Calculated properties

An O atom (neighbours Ga at 1.84 Å (which has 4 O), Zn at 1.94 Å (4 O), In at 2.08 Å (5 O); 3.29 Å from the defect) at an O vacancy (charge 0; the missing O was bonded to 1 In, 1 Ga and 1 Zn; nearest metals Zn at 1.6 Å, Ga at 1.8 Å, In at 2.5 Å, Zn at 2.6 Å and In at 3.1 Å) in low-density a-InGaZnO4 (ρ = 5.24 g/cm³) was studied in HSE06 on r²SCAN geometries (remark: such values missed their lab check; a learned potential made the glass), where its oxygen-17 quadrupolar coupling C_Q equals 4.58 MHz and its EFG asymmetry parameter η equals 0.38.
Within DFT-r2SCAN, an O atom (bonded to 3 In and 1 Ga; 3.58 Å from the defect) at interstitial H (charge -1; as a hydroxyl; nearest metals In at 2.6 Å, In at 2.6 Å, In at 3.2 Å, Ga at 3.2 Å and In at 3.3 Å) in In-Ga-O in the amorphous phase (In:Ga at. ratio 3:1) (remark: not checked against measurements; a learned potential made the glass; it may ionize in a larger cell; metals trap two of the electrons, and in HSE06 such forms are almost never as stable as charge +1; without the cell's charged background, about 0.2 eV higher per unit of positive charge; with the core hole its sign may differ) is found to have an initial-state O 1s core-level binding energy shift relative to the O average in the defect-free film of 0.60 eV and an O 1s binding energy shift in the initial-state approximation, relative to the same atom without the defect of -0.12 eV.
S-site P in 2H-molybdenum disulphide (best-case growth conditions for incorporation, μ_P = -0.28 eV and μ_S = -0.91 eV with the elemental standard states as zero) was studied in r²SCAN+rVV10 with HSE06 band edges (remark: not checked against measurements), where its E_f(q = -1, EF = E_VBM) equals 1.39 eV and its ΔHf (EF = E_VBM + Eg/2) equals 0.65 eV.
Within PBEsol on r²SCAN geometries, an extra Ru atom in hydrogenated amorphous silicon carbonitride (SiCN:H) with 39% H (charge +3, Fermi level at mid-gap, mean over cells' lowest sites) (remark: not checked against measurements; the glass is a bond-switching model; charge or spin leaves the guest in some cells; an electronic state is unsure; the glass settled further in some cells) is found to have a solution energy with respect to elemental bulk Ru of 7.34 eV and an E_sol (ref. free Ru atom) of -0.43 eV.
Si-site Be in alpha-quartz silica (q = -1, S = 1/2, approximately C1 symmetry) was studied in DD-PBE0 on HSE06 geometries, where its total spin population on the Be atoms equals -0.01 electrons, its total spin population on the O atoms equals 1.01 electrons and its total spin population on the Si atoms equals 0.00 electrons.
Within PBEsol ΔSCF on r²SCAN+rVV10 geometries, a C atom (bonded to F, and to 3 Ru of the surface) of intact adsorbed CF on pristine ruthenium (0001) substrate (adsorption density 0.99 nm⁻²) (remark: its lab check passed, but had no case like this) is found to have a C 1s core-level binding energy (CLBE, Fermi-level reference, aligned to one measured peak) of 285.09 eV.
the gas-phase reaction MoCpMe(CO)3 → MoMe(CO)3 + Cp was studied in ωB97M(2)//PBE0-D3(BJ) (remark: not checked against measurements; far from the other functionals), where its bond-breaking enthalpy at 298 K equals 456.5 kJ mol⁻¹.
Within r²SCAN + transition-state theory, oxygen vacancy in amorphous In–Ga–Zn–O (In:Ga:Zn = 3:1:1) (168-atom supercell, sample 8) (remark: a learned potential made the glass; not checked against measurements) is found to have an Ea(D) of the defect (q = +2, 100–400 °C) of 1.34 eV and a log10 D0 (cm²/s), q = +2, 100–400 °C of -2.4.
Within ωB97M-V//r²SCAN+rVV10, SF4 adsorbed on Si(100)-(2×1), with one OH and one H on each dimer, and every OH on the same side of the row (coverage 0.85 per nm², intact) (remark: not checked against measurements; at best metastable, as a reacted form is lower in r2SCAN+rVV10) is found to have an adsorption energy E_ads (negative = exothermic) of -0.47 eV.
rock salt AlN with Ca on 12.5% of the cation sites and Ti on 12.5% of the cation sites (stress-free, one quasi-random Al36Ca6Ti6N48 cell) was studied in DFT-r2SCAN (remark: the same calculation in r2SCAN+rVV10 missed its lab check), where its energy relative to the wurtzite phase equals 292.0 meV per formula unit.
Within r²SCAN on HSE06 geometries, Zr-site La in HZO [Pc] (polar orthorhombic phase, Hf and Zr in alternate (001) planes, charge +1, spin 1, about C1 symmetry, nucleus: Hf with 7 O at 2.02 to 2.31 Å, 5.14 Å from the atom with the most spin) (remark: a lower, rearranged state exists; the defect's images may have set the spin's place) is found to have a local spin population from Voronoi analysis of -0.011 electrons.
gaseous SF5Cl (name: chloropentafluorosulfur) was studied in binary-encounter-Bethe (BEB) theory on Hartree-Fock orbitals with an ωB97M-V threshold (remark: not checked against measurements), where its Maxwellian electron-impact ionization rate coefficient at Te = 2 eV equals 4.5e-17 m³/s, its Maxwellian electron-impact ionization rate coefficient at Te = 3 eV equals 5.6e-16 m³/s, its Maxwellian electron-impact ionization rate coefficient at Te = 5 eV equals 5.3e-15 m³/s and its Maxwellian electron-impact ionization rate coefficient at Te = 10 eV equals 4e-14 m³/s.
dissociative electron capture by gaseous WHF to give WF + H⁻ was studied in PBE0-D3(BJ)//ωB97X-D3(BJ) (remark: not checked against measurements), where its thermochemical onset at 0 K equals 2.41 eV.
Within rev-vdW-DF2, the Ga_Ir defect 0.6 Å beneath the Si-terminated (011) surface of IrSi (unit cell with b < a < c, Ga leaves the site during geometry optimization) (remark: this method missed its lab check on pure metals) is found to have an E_subst for Ga replacing Ir, with μ(Ga) = E(GaH3, gas) − (3/2)E(H2, gas) and μ(Ir) = E(solid Ir) per atom of -1.14 eV.
Within r²SCAN+rVV10, wurtzite-type GaN with gadolinium substituted on 8.33% of the cation sites ((0001)-oriented film at -1% epitaxial strain, biaxial, one Ga44Gd4N48 special quasirandom structure, uniform switching through the hexagonal layered (h-BN-type) phase) (remark: 4f levels left out) is found to have a transition-state cell volume normalised by the number of cation sites of 23.68 Å^3, a c/a (TS) of 1.665 and a calculated Eg (at the transition state) of 2.28 eV.
wurtzite-structure AlN containing 16.7 at.% zinc and 16.7 at.% hafnium relative to total cations ((0001) film, +2% epitaxial strain, one Al32Zn8Hf8N48 SQS supercell, single-domain state) was studied in DFT-PBEsol (remark: not checked against measurements), where its stiffness tensor element c11 equals 283 GPa, its stiffness tensor element c12 equals 124 GPa, its stiffness tensor element c13 equals 118 GPa, its stiffness tensor element c33 equals 197 GPa and its stiffness tensor element c44 equals 97 GPa.
the gas-phase dissociative ionization e⁻ + CH3CCl3 → CH3CCl2⁺ + Cl + 2 e⁻ (parent molecule: 1,1,1-trichloroethane) was studied in r²SCAN-D4//ωB97X-D3(BJ), where its thermochemical onset at 0 K equals 10.60 eV.
Within r²SCAN + Boltzmann transport, Heusler LuCu2In [Fm-3m] (remark: this method missed its lab check) is found to have an intrinsic (phonon-limited) resistivity ρ at 295 K of 14.0 uOhm cm, an intrinsic (phonon-limited) resistivity ρ at 373 K of 17.7 uOhm cm and an intrinsic (phonon-limited) resistivity ρ at 673 K of 31.3 uOhm cm.
a free pair of neutral oxygen and silicon atoms (pair energy minus the sum of the isolated-atom energies, lowest state found) was studied in scalar-relativistic LDA (remark: not checked against measurements), where its interaction energy at a separation of 0.1 Å equals 8476.8 eV, its interaction energy at a separation of 0.125 Å equals 5950.9 eV, its interaction energy at a separation of 0.15 Å equals 4399.7 eV, its interaction energy at a separation of 0.2 Å equals 2655.8 eV, its interaction energy at a separation of 0.25 Å equals 1713.6 eV and its interaction energy at a separation of 0.3 Å equals 1141.7 eV.
cleavage of the MoOBr–O bond in gas-phase MoO2Br was studied in PBE0-D3(BJ)//ωB97X-D3(BJ) (remark: not checked against measurements), where its bond strength (BDE, 0 K) equals 6.02 eV.
An inhibitor layer of hexanethiol (bound by HexSH → C6H13S* + ½ H2) on clean (110) surface of tungsten (1.48 nm² supercell) was studied in rev-vdW-DF2//r²SCAN+rVV10 (remark: r2SCAN+rVV10 missed its lab check on layers' densities and losses), where its saturation coverage, until sites run out or further molecules gain over 2.0 eV less than the first equals 6.1 molecules per nm².
The H interstitial in zircon-type hafnium silicate (q = 0, S = 1/2, approximately C2 symmetry) was studied in DFT-HSE06 (remark: this charge is never the stable one), where its total spin population on the H atoms equals 0.59 electrons, its total spin population on the Hf atoms equals 0.01 electrons, its total spin population on the O atoms equals 0.39 electrons and its total spin population on the Si atoms equals 0.00 electrons.
A complex of a substitutional Si atom and a vacancy in carbon [Fd-3m] (charge -2, atom: Si with 6 C at 1.95 to 1.96 Å, part of the defect) was studied in PBEsol ΔSCF on r²SCAN geometries (remark: such values missed their lab check; the frozen core may make Si's shifts 10 to 20% too large), where its Si 2p core-level binding energy shift relative to substitutional Si on the C site in charge state 0 equals -1.93 eV.
thermal ALD of RhAl on Al/Rh-terminated RhAl(110) from [RhCl(PF3)2]2, then Al(N(CH3)2)3, then H2 (doses: 10 Pa for 2 s then 100 Pa for 10 s then 100 Pa for 10 s, with 5 s purges) was studied in a mean-field microkinetic model on optB88-vdW//rev-vdW-DF2 (worse than guessing on published processes) (remark: this model missed its lab check; growth from the precursor alone may be false; no growth of RhAl; that may be false, as this functional puts deposition too far uphill; not yet steady), where its net growth per cycle (GPC) of Al at 100 °C equals 0.10 atoms/nm² and its net growth per cycle (GPC) of Rh at 100 °C equals 0.10 atoms/nm².
octafluorocyclobutane adsorbed on a free monolayer of h-BN (molecularly adsorbed at 0.74 per nm²) was studied in r²SCAN+rVV10 (remark: not checked against measurements), where its adsorption energy E_ads (negative = exothermic) equals -0.33 eV.
O-site C in beta-gallium(III) oxide (q = 0, 3-fold coordinated O site, host O–Ga bond lengths 1.84–1.94 Å) was studied in DFT-r2SCAN (remark: such values missed their lab check, which had only other elements), where its initial-state Ga 2p core-level binding-energy shift relative to the perfect crystal, averaged over 2 atoms 1.9 Å from the defect center equals -0.29 eV, its initial-state Ga 2p core-level binding energy shift relative to the pristine crystal for an atom 2.0 Å from the defect center equals -0.24 eV, its initial-state Ga 2p core-level binding-energy shift relative to the perfect crystal, averaged over 2 atoms 2.9 Å from the defect center equals 0.43 eV and its initial-state Ga 2p core-level binding energy shift relative to the pristine crystal for an atom 3.1 Å from the defect center equals 0.33 eV.
Within B3LYP-D4/C-PCM, the third saddle point along the reaction coordinate for Si–O cleavage by HF2⁻ in water (SiO2 modeled as a SiF3-OSi(OSiH3)3 cluster) (3 further explicit waters, etchant at 1 mol/L, associative path; at this point: H transfer) is found to have a Si–O_LG distance (LG: leaving group) of 1.855 Å and an imag. freq. (abs. value) of 480 cm^-1.
The reaction N-H* + HfCp(NMe2)3 → N-Hf(C5H5)(NMe2)2* + HNMe2 (HfCp(NMe2)3 = (cyclopentadienyl)tris(dimethylamido)hafnium) at a full inhibitor layer of trichloro(propyl)silane (bound by Si(nPr)Cl3 + H* → SiC3H7Cl2* + HCl; 2.6 per nm²) on amorphous Si3N4 with 4.3 NH2 and 4.3 NH per 100 Å² of surface (1.16 nm² supercell) was studied in optB88-vdW//r²SCAN+rVV10 (remark: not checked against measurements; from a constrained structure, not a true saddle; its edge-sharing tetrahedra may be unusually reactive; one patch of a glass that a learned potential made; the slab has a lower form), where its energy of the transition state with respect to the separated reactants equals 2.50 eV, its ΔE‡ (from the adsorbed state) equals 3.58 eV and its ETS(inhibited) − ETS(uninhibited), each at its best site equals 3.11 eV.
Within r²SCAN+rVV10//rev-vdW-DF2, MoOCl4* on Mo(110) (remark: the same calculation in rev-vdW-DF2 missed its lab check on binding energies; some starts fell apart, so it may be short-lived) is found to have an adsorption free energy in the harmonic approximation at 200 °C and 10 Pa of -5.44 eV, an adsorption free energy in the harmonic approximation at 300 °C and 10 Pa of -5.17 eV and an adsorption free energy in the harmonic approximation at 400 °C and 10 Pa of -4.90 eV.
Within scalar-relativistic PBE0, a free pair of neutral chlorine and gallium atoms (pair energy minus the sum of the isolated-atom energies, lowest state found) (remark: not checked against measurements) is found to have an interaction energy at a separation of 0.2 Å of 9902.6 eV, an interaction energy at a separation of 0.25 Å of 6134.8 eV, an interaction energy at a separation of 0.3 Å of 3952.4 eV, an interaction energy at a separation of 0.35 Å of 2666.9 eV, an interaction energy at a separation of 0.4 Å of 1881.4 eV and an interaction energy at a separation of 0.45 Å of 1377.5 eV.
Within ωB97X-D3(BJ), the pre-reaction complex of the gas-phase protolysis In(CH3)3 + CH3OH → In(CH3O)(CH3)2 + CH4 (2S+1 = 1) is found to have a r(In–C) of the scissile bond of 2.16 Å, an In–C Mayer BO (bond cleaved in the reaction) of 1.03, a r(H–O) of the scissile bond of 0.96 Å, a H–O Mayer BO (bond cleaved in the reaction) of 0.96, an In-O internuclear distance for the bond formed in going from reactants to products of 2.42 Å and a MBO of the In–O bond that forms in the reaction of 0.18.
CaAu [Cmcm] (at the r2SCAN equilibrium geometry, lattice constants ordered a < c < b) was studied in DFT-HSE06, where its G/A (ballistic) across (111) equals 0.544 ×10¹⁵ S/m².